First-principles data

| Formula | Case | Theory | Remark | Result |
|---|---|---|---|---|
| clean W(110) | reaction Hf(NMe2)4 → Hf(NMe2)3* + NMe2* (Hf(NMe2)4 = tetrakis(dimethylamido)hafnium) at a full inhibitor layer of benzoic acid (bound by PhCOOH → C7H5O2* + ½ H2; 2.0 per nm²), 1.48 nm² cell, gas at 10 Pa | transition-state theory on optB88-vdW//r²SCAN+rVV10 | not checked against measurements; the inhibitors move aside, over an unknown barrier; with estimated vibrations | log10 of the net turnover frequency in s⁻¹ at 150 °C, neglecting competing reactions -21.7; log10 of the net turnover frequency in s⁻¹ at 250 °C, neglecting competing reactions -18.9; log10 of the net turnover frequency in s⁻¹ at 350 °C, neglecting competing reactions -17.0 |
| clean Ru(0001) | RuO4 adsorbed on a full inhibitor layer of (dimethylamino)dimethyl(octyl)silane (bound by SiMe2(nOct)(NMe2) → SiC12H28N* + ½ H2; 1.9 per nm²), 1.57 nm² cell, gas at 10 Pa | transition-state theory on optB88-vdW//r²SCAN+rVV10 | not checked against measurements; the adsorbed precursor is ionized, so this holds only at about one per cell; the inhibitors move aside, over an unknown barrier; with estimated vibrations | log10(θ) at adsorption-desorption equilibrium for the intact molecule, 250 °C, reactions ignored -0.1 |
| a-SiO2 slab with 4.1 surface OH per nm² | reaction C5H10F3OSi* + H* → C5H11F3OSi at a full inhibitor layer of (dimethylamino)dimethyl(3,3,3-trifluoropropyl)silane (bound by SiMe2(C2H4CF3)(NMe2) + H* → SiC5H10F3* + C2H7N; 2.1 per nm²), 1.45 nm² cell | transition-state theory on optB88-vdW//r²SCAN+rVV10 | r2SCAN+rVV10 missed its lab check on layers' densities and losses; no saddle was found; one patch of a glass that a learned potential made; the reference surface relaxed to a lower form; the slab has a lower form | log10 of the net turnover frequency in s⁻¹ at 150 °C, neglecting competing reactions -17.0; log10 of the net turnover frequency in s⁻¹ at 250 °C, neglecting competing reactions -10.0; log10 of the net turnover frequency in s⁻¹ at 350 °C, neglecting competing reactions -5.3; log10 of the net turnover frequency in s⁻¹ at 450 °C, neglecting competing reactions -1.9 |
| amorphous HfO2 with a surface F density of 6.7 nm⁻² | reaction MoO2Cl2 → MoO2Cl* + Cl* at a full inhibitor layer of butanethiol (bound by BuSH + F* → C4H9S* + HF; 4.2 per nm²), 1.19 nm² cell, gas at 10 Pa | transition-state theory on r²SCAN+rVV10 | not checked against measurements; from a constrained structure, not a true saddle; one patch of a glass that a learned potential made; the slab has a lower form; with estimated vibrations | log10 of the prefactor of the reaction from the adsorbed state in s⁻¹ at 400 °C 13.2; log10(k/s⁻¹) from the adsorbed state at 400 °C 3.2 |
| Si(110), with one H on each top Si atom | reaction Si3H8 → SiH(SiH3)2* + H* (opening one of the surface's Si-Si bonds), 1.25 nm² cell | ωB97M-V//r²SCAN+rVV10 | not checked against measurements | E(adsorbed products) − E(separated reactants) 0.55 eV |
| amorphous WO3 with an OH density of 4.1 nm⁻², as a model of native W oxide | reaction O-H* + MoCl5 → O-MoCl4* + HCl at a full inhibitor layer of ethanol (bound by EtOH + OH* → C2H5O* + H2O; 3.4 per nm²), less one molecule per cell,, 1.46 nm² cell, gas at 10 Pa | transition-state theory on HSE06-D3(BJ)//r²SCAN+rVV10 | not checked against measurements; a lower path may exist; from a constrained structure, not a true saddle; one patch of a glass that a learned potential made; the products lie above the transition state; with estimated vibrations | log10(k/s⁻¹) from the adsorbed state at 400 °C 4.1 |
| bare Cu(111) | reaction Ru(tmm)(CO)3 → Ru(tmm)(CO)2* + CO* (Ru(tmm)(CO)3 = tricarbonyl(trimethylenemethane)ruthenium), 0.88 nm² cell, gas at 10 Pa | transition-state theory on optB88-vdW//r²SCAN+rVV10 | r2SCAN+rVV10 missed its lab check on sticking probabilities; a lower, reacted state exists; an approximate top, which may be no true saddle | Arrhenius parameter E_a for the rate constant from the adsorbed state at 250 °C 0.13 eV; log10(k/s⁻¹) from the adsorbed state at 250 °C 12.2; log10(k_rev/s⁻¹) at 250 °C 1.8; lg(r_f / s⁻¹) per site, reverse reaction excluded, T = 250 °C -0.8 |
| amorphous Si3N4 bearing 4.3 fluorine atoms and 4.3 NH groups per square nanometer | reaction N-H* + Mo(PhEt)2 → N-Mo(PhEt)(PhEt·H)* (Mo(PhEt)2 = bis(ethylbenzene)molybdenum), 1.16 nm² cell | r²SCAN+rVV10 | this method missed its lab check on barriers; a lower path may exist; a structure isn't fully relaxed; its edge-sharing tetrahedra may be unusually reactive; one patch of a glass that a learned potential made; the slab has a lower form | transition-state energy relative to the separated reactants 1.15 eV |
| bare cubic TaN(100), distorted | reaction MoO2Br2 → MoO2Br* + Br*, 1.54 nm² cell | r²SCAN+rVV10 | a structure isn't fully relaxed; other bonds change too; the ideal slab's distortion is peculiar to this cell | Bader charge of the reacting Ta atom at the transition state 2.02 e; Bader charge of the reacting Mo atom at the transition state 1.03 e; Bader charge of the reacting Br atom at the transition state -0.60 e |
| a-Al2O3 slab with 7.2 surface OH per nm² | reaction MoCl5 → MoCl4* + Cl* at a full inhibitor layer of 1,2-ethanedithiol (bound by ethanedithiol + OH* → C2H5S2* + H2O; 2.7 per nm²), 1.11 nm² cell, gas at 10 Pa | transition-state theory on rev-vdW-DF2//r²SCAN+rVV10 | not checked against measurements; from a constrained structure, not a true saddle; one patch of a glass that a learned potential made; the product can fall back, so it assumes a further step that takes 1 s; the slab has a lower form; with estimated vibrations | log10 of the net turnover frequency in s⁻¹ at 250 °C, neglecting competing reactions -12.3; log10 of the net turnover frequency in s⁻¹ at 400 °C, neglecting competing reactions -12.7; log10 of the net turnover frequency in s⁻¹ at 550 °C, neglecting competing reactions -12.9 |
| TiN(100) (clean surface) | inhibitor layer of 1-hexene (bound by BuCHCH2 → C6H11* + ½ H2), 1.78 nm² cell | RPBE//r²SCAN+rVV10 | r2SCAN+rVV10 missed its lab check on layers' densities and losses; its electronic state is in doubt; the full layer is unfavourable at 200 °C and 100 Pa; this layer may not form | θ_sat, until sites run out or further molecules gain over 0.5 eV less than the first 2.2 molecules per nm² |
| clean Mo(110) | reaction Mo(CO)6 → Mo(CO)5* + CO* at a full inhibitor layer of iodoethane (bound by EtI → C2H5* + I*; 2.6 per nm²), less one molecule per cell,, 1.54 nm² cell | optB88-vdW//r²SCAN+rVV10 | not checked against measurements; from a constrained structure, not a true saddle; other bonds change too; the inhibitors move aside, over an unknown barrier; the top is only an upper limit; the top may be a constrained point on the way into the layer | transition-state energy relative to the separated reactants -1.16 eV; transition-state energy difference between the inhibited and uninhibited surfaces (inhibited − uninhibited, each at its best site) 3.16 eV |
| clean (001) surface of C54-TiSi2 | reaction C2H5O* + H2 → EtOH + H* at a full inhibitor layer of ethanol (bound by EtOH → C2H5O* + H*; 5.1 per nm²), 1.57 nm² cell | r²SCAN+rVV10 | the reference surface relaxed to a lower form; the slab has a lower form; the surface rearranged as it relaxed | d_TS(H–O) of the bond formed in the reaction 1.40 Å; H-H distance at the transition state, for a bond that the reaction breaks 0.88 Å; d_TS(O–Ti) of the bond cleaved in the reaction 1.96 Å; TS imaginary frequency (lower bound) 720 1/cm; zero-point vibrational energy (ZPVE) correction to the transition-state energy vs separated reactants 0.09 eV |
| SiC (4H polytype, (0001) surface, one OH bound to each top Si) | reaction O-H* + Ru(PhEt)(Et-chd) → O-Ru(PhEt)(Et-chd·H)* (Ru(PhEt)(Et-chd) = (1-ethyl-1,4-cyclohexadiene)(ethylbenzene)ruthenium), 0.98 nm² cell, gas at 10 Pa | transition-state theory on rev-vdW-DF2//r²SCAN+rVV10 | this method missed its lab check on sticking probabilities; a lower path may exist; crowded by its periodic images; on the hexagonally stacked one of this polytype's two terraces; the product can fall back, so it assumes a further step that takes 1 s | log10 of the net turnover frequency in s⁻¹ at 150 °C, neglecting competing reactions -23.6; log10 of the net turnover frequency in s⁻¹ at 250 °C, neglecting competing reactions -22.0; log10 of the net turnover frequency in s⁻¹ at 350 °C, neglecting competing reactions -20.9; log10 of the net turnover frequency in s⁻¹ at 450 °C, neglecting competing reactions -20.1 |
| hydroxylated m-ZrO2(-111) surface (4.5 bridging OH/nm²) | reaction MoCl5 → MoCl4* + Cl* at a full inhibitor layer of trimethoxy(propyl)silane (bound by Si(nPr)(OMe)3 + H* → SiC5H13O2* + CH4O; 2.3 per nm²), less one molecule per cell,, 1.33 nm² cell | rev-vdW-DF2//r²SCAN+rVV10 | not checked against measurements; in the adsorbed product the ligand only bridges to the surface; other bonds change too | E(adsorbed products) − E(separated reactants) -2.73 eV |
| amorphous Ta2O5 with 4.7 OH per nm² | reaction MoCp2H2 → MoH(C5H5)2* + H* (MoCp2H2 = bis(cyclopentadienyl)dihydridomolybdenum), 1.27 nm² cell | ωB97M-V//r²SCAN+rVV10 | not checked against measurements; one patch of a glass that a learned potential made; the slab has a lower form | E(adsorbed products) − E(separated reactants) -0.42 eV |
| amorphous MoO3 with 4.1 OH per nm² (a model of molybdenum's native oxide), carrying the product of Ru(dmbd)(CO)3 → Ru(dmbd)(CO)2* + CO | reaction Ru(dmbd)(CO)2* + H2 → RuH(dmbd)(CO)2* + H* (with that H on an atom that held the fragment), 1.46 nm² cell, gas at 10 Pa | transition-state theory on rev-vdW-DF2//r²SCAN+rVV10 | not checked against measurements; a structure isn't fully relaxed; from a constrained structure, not a true saddle; its electronic state is in doubt; one patch of a glass that a learned potential made; the adsorbed and transition states count from slightly different forms of the surface; the precursor's own reaction is doubtful; the product can fall back, so it assumes a further step that takes 1 s; the reference surface relaxed to a lower form; with estimated vibrations | log10 of the net turnover frequency in s⁻¹ at 150 °C, neglecting competing reactions -6.4; log10 of the net turnover frequency in s⁻¹ at 250 °C, neglecting competing reactions -6.2; log10 of the net turnover frequency in s⁻¹ at 350 °C, neglecting competing reactions -6.9; log10 of the net turnover frequency in s⁻¹ at 450 °C, neglecting competing reactions -7.4 |